When an O atom (bonded to 2 In and 1 Zn; 3.93 Å from the defect) at interstitial H (charge -1; as H on metal; nearest metals Ga at 1.6 Å, Zn at 2.4 Å, Zn at 2.4 Å, Zn at 2.8 Å and In at 3.0 Å) in reduced-density amorphous InGaZnO4 (ρ = 5.24 g cm⁻³) is calculated with r²SCAN (remark: not checked against measurements; a learned potential made the glass; usually not the lowest form at this charge; without the cell's charged background, about 0.2 eV higher per unit of positive charge; with the core hole its sign may differ), the O 1s binding energy shift in the initial-state approximation, relative to the O mean in the pristine film is 0.11 eV and the initial-state contribution to the O 1s binding energy shift, referenced to the same atom with no defect present is -0.09 eV.